Formula & Symmetry & Method & Density [g/cm³] & Energy above competing phases [meV/atom] & Cohesive energy [eV/atom] & States at Fermi level [per eV per atom] & lab value \\
\hline
palladium arsenide Pd3As & #82 & DFT (r2SCAN) & 10.69 & -23 & 4.16 & 0.38 & density = 10.88 g/cm³ (Fe3P type) \\